r2SCAN+SOC predicts that tungsten-site strontium (Sr_W) in δ-tungsten mononitride (P-6m2, hexagonal) (1 in 18) (remark: doubtful: it includes the strain energy of another functional's geometry) has a substitution energy of -0.82 eV.

SCAN+rVV10 gives germanium-site bismuth (Bi_Ge) in Sr3GeO (Imma, orthorhombic) (1 in 8) (remark: doubtful: it includes the strain energy of another functional's geometry) a substitution energy of -0.51 eV.

r2SCAN gives antimony-site silicon (Si_Sb) (site 3 of 3) in Ga4AlAs2Sb3 (Cm, monoclinic) (1 in 9) a substitution energy of 0.94 eV.

HSE06 predicts that carbon-site phosphorus (P_C) (next to 6 Ta) in Ta2Nb3C2N3 (P3m1, trigonal) (1 in 8) has a substitution energy of 0.54 eV.

LDA predicts that arsenic-site silicon (Si_As) (site 1 of 4) in GaAl4NAs4 (Cm, monoclinic) (1 in 20) (remark: doubtful: it includes the strain energy of another functional's geometry) has a substitution energy of 1.82 eV.

PBEsol gives manganese-site zirconium (Zr_Mn) (next to 4 Co and 4 Mn) in Mn2CoAl (F-43m, cubic) (1 in 16) (remark: doubtful) a substitution energy of 0.52 eV.

r2SCAN+SOC gives tungsten-site iridium (Ir_W) in WAs2 (tungsten diarsenide) (C2/m, monoclinic) (1 in 12) (remark: doubtful: it includes the strain energy of another functional's geometry) a substitution energy of 0.28 eV.

PET-OMat-S+D3(BJ) (machine-learned potential) predicts that tellurium-site bromine (Br_Te) in tetradymite-type Bi2Te2Se (R-3m, rhombohedral) (1 in 14) has a substitution energy of -0.67 eV.

r2SCAN gives Pb substituting for Ga (next to 8 Ga and 4 Nb) in TiNbGa6 (P4/mmm) (1 in 24) a substitution energy of 2.34 eV.

PBEsol gives chromium-site aluminum (Al_Cr) (site 2 of 2) in Cu2Cr3TaS8 (P2/m, monoclinic) (1 in 6) (remark: not the ground state) a substitution energy of -0.70 eV.

optB86b-vdW gives ruthenium-site silver (Ag_Ru) in RuRhNi2Al4 (P4/mmm, tetragonal) (1 in 4) (remark: doubtful: it includes the strain energy of another functional's geometry) a substitution energy of 1.68 eV.

LDA predicts that Hf substituting for Ti (3-fold site) in Ti4W4C5 (R3m) (1 in 8) (remark: doubtful: it includes the strain energy of another functional's geometry) has a substitution energy of 0.19 eV.

vdW-DF3-opt2 predicts that molybdenum-site gold (Au_Mo) in γ-molybdenum monocarbide (1 in 18) has a substitution energy of 5.04 eV.

LDA predicts that silver-site chromium (Cr_Ag) in 2H delafossite silver aluminium oxide (1 in 8) (remark: doubtful: it includes the strain energy of another functional's geometry) has a substitution energy of 2.63 eV.

r2SCAN+rVV10 predicts that Sn substituting for Pt in Pt3Al (Pm-3m) (1 in 24) has a substitution energy of -0.36 eV.

PBEsol gives vanadium-site titanium (Ti_V) in scheelite-type scandium orthovanadate (I4_1/a, tetragonal) (1 in 8) a substitution energy of 0.37 eV.